Calculated properties

Crystal, System, Functional, Remark, Result
"α-quartz SiO2(0001) with 9.7 F per nm², after adsorbing 4.2 HF per nm²", 1.44 nm² cell, r²SCAN+rVV10, "a rebuilt layer, which a real surface needn't reach", "average Bader atomic charge before the modification, for lifted surface O bonded to 1 of the added H -1.68 e; average Bader charge after modification on lifted surface O bonded to 1 added H -1.50 e; average length of the intact O–Si back bonds before surface modification (lifted surface O bonded to 1 added H) 1.611 Å; mean d(O–Si) of intact back bonds after modification (lifted surface O bearing 1 added H) 1.602 Å"
"fluorine-modified NiSi(010) (initially bare, 28.3 adsorbed F/nm², Pnma indexing with b as the smallest lattice constant)", 1.13 nm² cell, r²SCAN+rVV10, "a rebuilt layer, which a real surface needn't reach; the starting surface has a lower form", "mean net atomic charge (Bader) before modification, surface Ni that gains 2 added F neighbours -0.41 e; q_Ni from Bader analysis, averaged over surface Ni with 2 bonded added F, after modification -0.06 e; average initial length of the Ni–Si back bonds left unbroken by the modification, for surface Ni atoms that bond to 2 added F 2.277 Å; dbb(Ni–Si), mean over intact back bonds, after modification, surface Ni bonded to 2 added F 2.331 Å"
initially unpassivated InP(110) with nitrogen adsorbed to an areal density of 2.7 atoms/nm², 1.47 nm² cell, r²SCAN+rVV10, "a rebuilt layer, which a real surface needn't reach", "average Bader atomic charge before the modification, for lifted surface In bonded to 1 of the added N 0.87 e; average Bader charge after modification on lifted surface In bonded to 1 added N 0.68 e"
"initially bare α-Al2O3(1-102), after replacing 8.2 O per nm² by S", 1.22 nm² cell, r²SCAN+rVV10, "a rebuilt layer, which a real surface needn't reach", "mean net atomic charge (Bader) before modification, surface Al that gains 1 added S neighbours 2.59 e; q_Al from Bader analysis, averaged over surface Al with 1 bonded added S, after modification 2.53 e; average initial length of the Al–O back bonds left unbroken by the modification, for surface Al atoms that bond to 1 added S 1.928 Å; dbb(Al–O), mean over intact back bonds, after modification, surface Al bonded to 1 added S 1.845 Å"
"bare buckled-dimer Si(100), p(2×2) cell, following HCl adsorption to 6.8 × 10¹⁴ molecules cm⁻²", 1.18 nm² cell, r²SCAN+rVV10, "a rebuilt layer, which a real surface needn't reach", "average Bader atomic charge before the modification, for lifted surface Si bonded to 3 of the added Cl -0.35 e"
Ge(111):H (1 ML H on the top Ge atoms) after adsorption of 2.4 O per nm², 1.25 nm² cell, r²SCAN+rVV10, -, "mean net atomic charge (Bader) before modification, surface Ge that gains 1 added O neighbours 0.31 e; q_Ge from Bader analysis, averaged over surface Ge with 1 bonded added O, after modification 0.65 e; pre-modification average Ge–Ge back-bond distance (bonds that remain unbroken) at surface Ge sites that bind 1 added O 2.438 Å; mean bond distance from surface Ge carrying 1 added O to its back-bonded Ge neighbors, intact bonds, after modification 2.440 Å"
initially unpassivated ZrN(100) with oxygen adsorbed to an areal density of 4.8 atoms/nm², 0.84 nm² cell, r²SCAN+rVV10, "a rebuilt layer, which a real surface needn't reach", "mean net atomic charge (Bader) before modification, surface Zr that gains 2 added O neighbours 1.99 e; q_Zr from Bader analysis, averaged over surface Zr with 2 bonded added O, after modification 2.41 e; average initial length of the Zr–N back bonds left unbroken by the modification, for surface Zr atoms that bond to 2 added O 2.293 Å; dbb(Zr–N), mean over intact back bonds, after modification, surface Zr bonded to 2 added O 2.067 Å"
OH-terminated MgO(111) (initial bridging hydroxyl density 13.1 nm⁻²) with 9.8 OH/nm² exchanged for Br, 0.92 nm² cell, r²SCAN+rVV10, "a rebuilt layer, which a real surface needn't reach", "average Bader atomic charge before the modification, for lifted surface Mg bonded to 4 of the added Br 1.75 e; average Bader charge after modification on lifted surface Mg bonded to 4 added Br 1.69 e"
initially bare 4H-SiC(112̄0) slab + 18.6 F nm⁻², 1.07 nm² cell, r²SCAN+rVV10, "a rebuilt layer, which a real surface needn't reach", "mean net atomic charge (Bader) before modification, surface Si that gains 1 added F neighbours 2.85 e; q_Si from Bader analysis, averaged over surface Si with 1 bonded added F, after modification 3.02 e; average initial length of the Si–C back bonds left unbroken by the modification, for surface Si atoms that bond to 1 added F 1.858 Å; dbb(Si–C), mean over intact back bonds, after modification, surface Si bonded to 1 added F 1.874 Å"
"HBr-adsorbed GaN(101̄0) (surface density 6.1 HBr nm⁻², no preadsorbed species)", 0.99 nm² cell, r²SCAN+rVV10, -, "mean net atomic charge (Bader) before modification, surface Ga that gains 1 added Br neighbours 1.55 e; q_Ga from Bader analysis, averaged over surface Ga with 1 bonded added Br, after modification 1.61 e; average initial length of the Ga–N back bonds left unbroken by the modification, for surface Ga atoms that bond to 1 added Br 1.867 Å; dbb(Ga–N), mean over intact back bonds, after modification, surface Ga bonded to 1 added Br 1.947 Å"
"a rearranged form of fluorinated hexagonal La2O3(0001), with F, after replacing 2.5 O per nm² by 2 F each", 1.20 nm² cell, r²SCAN+rVV10, "a rebuilt layer, which a real surface needn't reach", "mean net atomic charge (Bader) before modification, surface La that gains 1 added F neighbours 2.21 e; q_La from Bader analysis, averaged over surface La with 1 bonded added F, after modification 2.23 e; average length of intact back bonds to F and O before modification, for surface La that bonds to 1 added F 2.457 Å; mean bond distance ⟨r⟩ after surface treatment for the surviving backbonds to F and O of a surface La atom with 1 newly attached F 2.420 Å"
initially clean Au(111) after adsorption of 10.3 O atoms per nm², 0.87 nm² cell, r²SCAN+rVV10, "a rebuilt layer, which a real surface needn't reach", "mean net atomic charge (Bader) before modification, surface Au that gains 1 added O neighbours -0.01 e; q_Au from Bader analysis, averaged over surface Au with 1 bonded added O, after modification 0.21 e; pre-modification average Au–Au back-bond distance (bonds that remain unbroken) at surface Au sites that bind 1 added O 2.903 Å; mean bond distance from surface Au carrying 1 added O to its back-bonded Au neighbors, intact bonds, after modification 2.953 Å"
"diamond(100)-(2×1), with one H on each dimer atom, after replacing 1.0 H per nm² by Cl", 1.01 nm² cell, r²SCAN+rVV10, -, "mean net atomic charge (Bader) before modification, surface C that gains 1 added Cl neighbours 0.01 e; q_C from Bader analysis, averaged over surface C with 1 bonded added Cl, after modification 0.10 e; pre-modification average C–C back-bond distance (bonds that remain unbroken) at surface C sites that bind 1 added Cl 1.566 Å; mean bond distance from surface C carrying 1 added Cl to its back-bonded C neighbors, intact bonds, after modification 1.566 Å"
reorganized amorphous Ta₂O₅ surface with OH termination after HCl adsorption to a coverage of 4.7 nm⁻², 1.27 nm² cell, r²SCAN+rVV10, "a rebuilt layer, which a real surface needn't reach; one patch of a glass that a learned potential made; the starting surface has a lower form", "mean net atomic charge (Bader) before modification, surface O that gains 1 added H neighbours -1.19 e; q_O from Bader analysis, averaged over surface O with 1 bonded added H, after modification -1.24 e; average initial length of the O–Ta back bonds left unbroken by the modification, for surface O atoms that bond to 1 added H 1.922 Å; dbb(O–Ta), mean over intact back bonds, after modification, surface O bonded to 1 added H 2.054 Å"
8.2 I atoms nm⁻² on initially bare CoSi₂(111) ending in a Si-Co-Si trilayer, 1.10 nm² cell, r²SCAN+rVV10, -, "mean net atomic charge (Bader) before modification, surface Si that gains 1 added I neighbours 0.41 e; q_Si from Bader analysis, averaged over surface Si with 1 bonded added I, after modification 0.77 e; average initial length of the Si–Co back bonds left unbroken by the modification, for surface Si atoms that bond to 1 added I 2.264 Å; dbb(Si–Co), mean over intact back bonds, after modification, surface Si bonded to 1 added I 2.209 Å"
"initially bare β-Si3N4(10-10), after adsorbing 6.8 HBr per nm²", 1.32 nm² cell, r²SCAN+rVV10, "a rebuilt layer, which a real surface needn't reach", "mean net atomic charge (Bader) before modification, surface Si that gains 1 added Br neighbours 3.12 e; q_Si from Bader analysis, averaged over surface Si with 1 bonded added Br, after modification 3.11 e; average initial length of the Si–N back bonds left unbroken by the modification, for surface Si atoms that bond to 1 added Br 1.661 Å; dbb(Si–N), mean over intact back bonds, after modification, surface Si bonded to 1 added Br 1.715 Å"
"m-WO₃(001), initially bare, θ(HBr) = 5.5 nm⁻²", 1.08 nm² cell, r²SCAN+rVV10, -, "mean net atomic charge (Bader) before modification, surface O that gains 3 added H neighbours -0.79 e; q_O from Bader analysis, averaged over surface O with 3 bonded added H, after modification -1.20 e"
initially clean W(110) after adsorption of 10.6 I atoms per nm², 0.85 nm² cell, r²SCAN+rVV10, "a rebuilt layer, which a real surface needn't reach", "average Bader atomic charge before the modification, for lifted surface W bonded to 5 of the added I -0.07 e; average Bader charge after modification on lifted surface W bonded to 5 added I 0.69 e; pre-modification mean bond distance of intact back bonds to W for lifted surface W coordinated by 5 added I 2.737 Å; post-modification mean bond distance of intact back bonds to W for lifted surface W coordinated by 5 added I 2.883 Å"
initially clean anatase TiO₂(001) after adsorption of 3.1 HF/nm², 1.28 nm² cell, r²SCAN+rVV10, "a rebuilt layer, which a real surface needn't reach; the starting surface has a lower form", "mean net atomic charge (Bader) before modification, surface O that gains 1 added H neighbours -1.10 e; q_O from Bader analysis, averaged over surface O with 1 bonded added H, after modification -1.15 e; average initial length of the O–Ti back bonds left unbroken by the modification, for surface O atoms that bond to 1 added H 1.742 Å; dbb(O–Ti), mean over intact back bonds, after modification, surface O bonded to 1 added H 1.769 Å"
initially unpassivated GaAs(110) with fluorine adsorbed to an areal density of 1.5 atoms/nm², 1.35 nm² cell, r²SCAN+rVV10, "a rebuilt layer, which a real surface needn't reach", "mean net atomic charge (Bader) before modification, surface Ga that gains 1 added F neighbours 0.68 e; q_Ga from Bader analysis, averaged over surface Ga with 1 bonded added F, after modification 0.72 e; average initial length of the Ga–As back bonds left unbroken by the modification, for surface Ga atoms that bond to 1 added F 2.417 Å; dbb(Ga–As), mean over intact back bonds, after modification, surface Ga bonded to 1 added F 2.412 Å"